Simulation summary

compound & case & functional & remark & hole conductivity effective mass [m_e] & bare plasma energy [eV] \\
\hline
2H-MoS2 (P63/mmc) with As on 2.08% of the S sites (7.7×10²⁰ cm⁻³) & bulk layered crystal, periodic array of neutral dopants, at the undoped r2SCAN+rVV10 lattice, no spin-orbit coupling & LAK on r²SCAN+rVV10 geometries & the same calculation in HSE06 missed its lab check & 0.884 & 1.09 \\
InP (F-43m) with Ge replacing 3.12% of the P atoms (6.1×10²⁰ cm⁻³) & periodic impurity array (q = 0), undoped r2SCAN+rVV10 latt. params., w/o SOC & HSE06 on r²SCAN geometries & this method missed its lab check; the mass is rough, as the band is strongly mixed & 0.495 & 1.31 \\
Ga-doped 3C-SiC (F-43m) with 3.7% of the Si sites substituted (1.8×10²¹ cm⁻³) & without spin-orbit coupling, periodic arrangement of neutral dopant atoms, undoped bulk r2SCAN cell dimensions & TASK on r²SCAN geometries & the same calculation in HSE06 missed its lab check & 0.734 & 1.83 \\
Nb-substituted 2H-MoS$_2$ (P63/mmc, 12.5% of the Mo sublattice, 2.3×10²¹ dopants/cm³) & layered bulk, neutral dopants in a periodic supercell, undoped r2SCAN+rVV10 lattice parameters, without SOC & LAK on r²SCAN+rVV10 geometries & the same calculation in HSE06 missed its lab check; the band is ill-defined at some k-points & 0.933 & 1.85 \\
hexagonal SiC (4H, P6₃mc) containing 7.6×10²⁰ Al atoms/cm³ in place of 1.56% of the Si atoms & ordered neutral h-site dopants, 4 C neighbors, undoped-host lattice (r2SCAN), site sym. 3m, w/o SOC & TASK on r²SCAN geometries & the same calculation in HSE06 missed its lab check; another form is close in energy, and other methods may prefer it & 1.11 & 0.970 \\
SiGe (F-43m) with In replacing 1.56% of the Si atoms (3.7×10²⁰ cm⁻³) & ordered alloy, periodically repeated neutral dopants, lattice constants fixed at the undoped r2SCAN values, no SOC & r²SCAN & the same calculation in HSE06 missed its lab check & 0.319 & 1.26 \\
2H-WS2 (P63/mmc) with As on 2.08% of the S sites (7.7×10²⁰ cm⁻³) & bulk layered crystal, periodic array of neutral dopants, at the undoped r2SCAN+rVV10 lattice, no spin-orbit coupling & r²SCAN on r²SCAN+rVV10 geometries & the same calculation in HSE06 missed its lab check & 0.819 & 1.14 \\
SiGe (F-43m) with In replacing 1.56% of the Ge atoms (3.7×10²⁰ cm⁻³) & ordered alloy, periodically repeated neutral dopants, lattice constants fixed at the undoped r2SCAN values, no SOC & LAK on r²SCAN geometries & the same calculation in HSE06 missed its lab check & 0.338 & 1.22 \\
diamond-cubic Si (Fd-3m) with 3.12% of its atoms replaced by Al (1.5×10²¹ cm⁻³) & without spin-orbit coupling, periodic arrangement of neutral dopant atoms, undoped bulk r2SCAN cell dimensions & HSE06 on r²SCAN geometries & this method missed its lab check & 0.396 & 2.32 \\
SiGe (F-43m) with Al replacing 0.926% of the Si atoms (2.2×10²⁰ cm⁻³) & ordered alloy, periodically repeated neutral dopants, lattice constants fixed at the undoped r2SCAN values, no SOC & LAK on r²SCAN geometries & the same calculation in HSE06 missed its lab check & 0.310 & 0.982 \\
SiGe (space group F-43m) doped with In to 1.5×10²¹ cm⁻³ (6.25% substitution of Si) & ordered alloy, periodically repeated neutral dopants, lattice constants fixed at the undoped r2SCAN values, no SOC & r²SCAN & the same calculation in HSE06 missed its lab check; the mass is rough, as the band is strongly mixed & 0.357 & 2.38 \\
4H-SiC (P63mc) with B on 2.08% of the Si sites (1.0×10²¹ cm⁻³) & periodic array of neutral dopants, site beside 4 C (hexagonal), at the undoped r2SCAN lattice, site symmetry 3m, no spin-orbit coupling & HSE06 on r²SCAN geometries & this method missed its lab check; another form is close in energy, and other methods may prefer it & 0.985 & 1.19 \\
SiGe (space group F-43m) doped with Ga to 1.5×10²¹ cm⁻³ (6.25% substitution of Ge) & ordered alloy, periodically repeated neutral dopants, lattice constants fixed at the undoped r2SCAN values, no SOC & r²SCAN & the same calculation in HSE06 missed its lab check & 0.345 & 2.42 \\
crystalline silicon (Fd-3m) with 3.9×10²⁰ cm⁻³ of boron impurities occupying 0.781% of the lattice sites & without spin-orbit coupling, periodic arrangement of neutral dopant atoms, undoped bulk r2SCAN cell dimensions & HSE06 on r²SCAN geometries & this method missed its lab check & 0.350 & 1.24 \\
P-4m2 Si$_3$Ge with 2.5×10²⁰ In atoms/cm³ occupying 2.08% of the Ge positions & ordered alloy, periodically repeated neutral dopants, lattice constants fixed at the undoped r2SCAN values, no SOC & r²SCAN & the same calculation in HSE06 missed its lab check & 0.334 & 1.02 \\
SiGe (F-43m) with Tl on 6.25% of the Ge sites (1.5×10²¹ cm⁻³) & ordered alloy, periodic array of neutral dopants, at the undoped r2SCAN lattice, no spin-orbit coupling & r²SCAN & the same calculation in HSE06 missed its lab check; the mass is rough, as the band is strongly mixed & 0.349 & 2.41 \\
SiGe (F-43m) with B replacing 3.12% of the Ge atoms (7.3×10²⁰ cm⁻³) & ordered alloy, periodically repeated neutral dopants, lattice constants fixed at the undoped r2SCAN values, no SOC & HSE06 on r²SCAN geometries & this method missed its lab check & 0.324 & 1.77 \\
SiGe (F-43m) with Al replacing 1.56% of the Si atoms (3.7×10²⁰ cm⁻³) & ordered alloy, periodically repeated neutral dopants, lattice constants fixed at the undoped r2SCAN values, no SOC & TASK on r²SCAN geometries & the same calculation in HSE06 missed its lab check & 0.280 & 1.34 \\
arsenic-doped 2H-WSe$_2$ (P63/mmc) at a doping level of 5.0×10²⁰ atoms/cm³ (1.56% Se-site substitution) & layered bulk, neutral dopants in a periodic supercell, undoped r2SCAN+rVV10 lattice parameters, without SOC & r²SCAN on r²SCAN+rVV10 geometries & the same calculation in HSE06 missed its lab check; the sampled k-points may miss some valleys & 0.940 & 0.860 \\
arsenic-doped 2H-MoTe$_2$ (P63/mmc) at a doping level of 5.4×10²⁰ atoms/cm³ (2.08% Te-site substitution) & layered bulk, neutral dopants in a periodic supercell, undoped r2SCAN+rVV10 lattice parameters, without SOC & r²SCAN on r²SCAN+rVV10 geometries & the same calculation in HSE06 missed its lab check; the mass is rough, as the band is strongly mixed; the sampled k-points may miss some valleys & 1.03 & 0.849 \\
heavily B-doped 4H-SiC (P6_3mc) with 2.78% substitution on the Si sublattice (1.3×10²¹ cm⁻³) & ordered neutral h-site dopants, 4 C neighbors, undoped-host lattice (r2SCAN), site sym. 3m, w/o SOC & LAK on r²SCAN geometries & the same calculation in HSE06 missed its lab check; another form is close in energy, and other methods may prefer it & 1.05 & 1.33 \\
SiGe (F-43m) with Ga replacing 1.56% of the Si atoms (3.7×10²⁰ cm⁻³) & ordered alloy, periodically repeated neutral dopants, lattice constants fixed at the undoped r2SCAN values, no SOC & LAK on r²SCAN geometries & the same calculation in HSE06 missed its lab check & 0.322 & 1.25 \\
cubic diamond (Fd-3m) with 1.56% substitution of C by B (dopant density 2.8×10²¹ cm⁻³) & without spin-orbit coupling, periodic arrangement of neutral dopant atoms, undoped bulk r2SCAN cell dimensions & TASK on r²SCAN geometries & the same calculation in HSE06 missed its lab check & 0.474 & 2.84 \\
SiGe (F-43m) with Ga replacing 3.7% of the Si atoms (8.7×10²⁰ cm⁻³) & ordered alloy, periodically repeated neutral dopants, lattice constants fixed at the undoped r2SCAN values, no SOC & HSE06 on r²SCAN geometries & this method missed its lab check & 0.325 & 1.92 \\
SiGe (F-43m) with In replacing 3.7% of the Si atoms (8.7×10²⁰ cm⁻³) & ordered alloy, periodically repeated neutral dopants, lattice constants fixed at the undoped r2SCAN values, no SOC & r²SCAN & the same calculation in HSE06 missed its lab check & 0.333 & 1.90 \\
phosphorus-doped 2H-MoSe$_2$ (P63/mmc) at a doping level of 6.7×10²⁰ atoms/cm³ (2.08% Se-site substitution) & layered bulk, neutral dopants in a periodic supercell, undoped r2SCAN+rVV10 lattice parameters, without SOC & TASK on r²SCAN+rVV10 geometries & the same calculation in HSE06 missed its lab check; the mass is rough, as the band is strongly mixed; the sampled k-points may miss some valleys & 0.993 & 0.967 \\
arsenic-doped 2H-WS$_2$ (P63/mmc) at a doping level of 5.7×10²⁰ atoms/cm³ (1.56% S-site substitution) & layered bulk, neutral dopants in a periodic supercell, undoped r2SCAN+rVV10 lattice parameters, without SOC & HSE06 on r²SCAN+rVV10 geometries & this method missed its lab check & 0.719 & 1.05 \\
InP (F-43m) with Ge replacing 3.7% of the P atoms (7.3×10²⁰ cm⁻³) & periodic impurity array (q = 0), undoped r2SCAN+rVV10 latt. params., w/o SOC & TASK on r²SCAN geometries & the same calculation in HSE06 missed its lab check; the mass is rough, as the band is strongly mixed & 0.517 & 1.39 \\
SiGe (F-43m) with Al replacing 3.7% of the Si atoms (8.7×10²⁰ cm⁻³) & ordered alloy, periodically repeated neutral dopants, lattice constants fixed at the undoped r2SCAN values, no SOC & r²SCAN & the same calculation in HSE06 missed its lab check & 0.331 & 1.90 \\
SiGe (space group F-43m) doped with In to 1.5×10²¹ cm⁻³ (6.25% substitution of Ge) & ordered alloy, periodically repeated neutral dopants, lattice constants fixed at the undoped r2SCAN values, no SOC & HSE06 on r²SCAN geometries & this method missed its lab check & 0.349 & 2.40 \\
crystalline silicon (Fd-3m) with 7.7×10²⁰ cm⁻³ of indium impurities occupying 1.56% of the lattice sites & without spin-orbit coupling, periodic arrangement of neutral dopant atoms, undoped bulk r2SCAN cell dimensions & r²SCAN & the same calculation in HSE06 missed its lab check & 0.379 & 1.68 \\
niobium-doped 2H-MoSe$_2$ (P63/mmc) at a doping level of 3.2×10²⁰ atoms/cm³ (2% Mo-site substitution) & layered bulk, neutral dopants in a periodic supercell, undoped r2SCAN+rVV10 lattice parameters, without SOC & r²SCAN on r²SCAN+rVV10 geometries & the same calculation in HSE06 missed its lab check & 0.988 & 0.671 \\